Task: estimate the r2SCAN result for Au4 Lu1 Zr1 (C2/m).
Answer: mean density of states in a window of roughly ±0.4 eV centred on EF 0.304 states/eV per atom

Q: What does PBE give for the (010) Si2 Ti1 Zr1 surface (Pmn21) (13.5 Å thick)?
A: The mean density of states in a window of roughly ±0.2 eV centred on EF is 0.566 states/eV per atom.